compound & symmetry & system & method & remark & result \\
\hline
Ta$_2$InSe$_2$S$_2$ & Imm2 & - & r²SCAN-L & - & DOS within ~0.2 eV of E$_F$ 0.386 states/eV per atom \\
WSnS2Te2 & Cm & sheet, 2 layers & rVV10 & - & DOS within ~0.2 eV of E$_F$ 0.459 states/eV per atom \\
BaFeP & P4/nmm & - & HSE06 hybrid DFT & - & DOS within ~0.2 eV of E$_F$ 0.511 states/eV per atom \\
SrAu$_2$Ag$_2$(100) slab & I4/mmm & 4.1 Å film & r2SCAN meta-GGA & doubtful & DOS within ~0.2 eV of E$_F$ 0.236 states/eV per atom \\
Co$_2$Pt & I4/mmm & - & BEEF-vdW & - & DOS within ~0.2 eV of E$_F$ 0.883 states/eV per atom; average electron speed at the Fermi level 3.888 10⁵ m/s; near-E$_F$ spin polarization -60.28 %; maximum site-projected spin moment 1.744 μ_B \\
Mg$_4$La$_3$(101) slab & I4/mmm & 10.3 Å film & r2SCAN meta-GGA & - & DOS within ~0.2 eV of E$_F$ 1.028 states/eV per atom \\
Hf$_4$NbC$_5$(100) slab & I4/m & 10.8 Å film & r²SCAN+SOC & - & DOS within ~0.2 eV of E$_F$ 0.171 states/eV per atom \\
V$_3$WCr(001) slab & C2/m & 17.5 Å film & HSE06 hybrid DFT & - & DOS within ~0.2 eV of E$_F$ 0.690 states/eV per atom \\
α-ZrSi(110) slab & Pnma & 5.0 Å film & r²SCAN+SOC & - & DOS within ~0.2 eV of E$_F$ 0.465 states/eV per atom \\
MnAl(101) slab & I4$_1$/amd & 13.2 Å film & AM05 & - & DOS within ~0.2 eV of E$_F$ 0.740 states/eV per atom; near-E$_F$ spin polarization -21.70 %; maximum site-projected spin moment 3.641 μ_B \\
NbMo$_8$(110) slab & I4/mmm & 20.0 Å film & r2SCAN meta-GGA & - & DOS within ~0.2 eV of E$_F$ 0.644 states/eV per atom \\
TlInSe(100) slab & C2/m & 16.2 Å film & DFT-LDA & - & DOS within ~0.2 eV of E$_F$ 0.133 states/eV per atom \\
Hf$_5$N$_4$(10$\bar{1}$1) slab & R$\bar{3}$m & 8.2 Å film & DFT (PBEsol) & doubtful: the cells may differ in a second way, such as a distortion that only some of them made, so their differences needn't come from the stated change & DOS within ~0.2 eV of E$_F$ 0.454 states/eV per atom \\
WMoPt4 & P4/mmm & (110) surface, 7.8 Å film & HISS+SOC & - & DOS within ~0.2 eV of E$_F$ 0.588 states/eV per atom \\
rutile-type IrO$_2$(100) slab & - & 6.7 Å film & r2SCAN meta-GGA & doubtful: the cells may differ in a second way, such as a distortion that only some of them made, so their differences needn't come from the stated change & DOS within ~0.2 eV of E$_F$ 0.747 states/eV per atom \\
SrMg2Pt & Cmcm & - & HSE06 hybrid DFT & - & DOS within ~0.2 eV of E$_F$ 0.474 states/eV per atom \\